DFT results

ordered Hf0.5Ti0.5O2 (P2_12_12) by the study of doping limits (r2SCAN, against HSE06's band edges) → n-type doping limit below the conduction-band bottom -0.28 eV, p-type doping limit above the valence-band top 1.82 eV
ordered W0.5Mo0.5 (Cmmm), (112) surface by DFT-PBEsol → work function 4.43 eV
AgBrF5 (P-1) by r2SCAN+D4 → magnetic moment 0.00 μB per atom
lanthanum hafnium oxide (La2Hf2O7) (P2_1/c) by DFT-r2SCAN → bulk modulus 88 GPa
cesium calcium chloride (Cs4Ca3Cl10) (I4/mmm) by r2SCAN+rVV10 → formation energy -2.65 eV per atom
potassium molybdenum selenide (K2Mo3Se18) (P2_1) by DFT-r2SCAN → formation energy -0.48 eV per atom
ordered LaTe0.25S0.75 (R-3m) by DFT-r2SCAN → formation energy -2.27 eV per atom
La-Rh-Zn compound La2Rh2Zn (C2/c) by DFT-r2SCAN → formation energy -0.72 eV per atom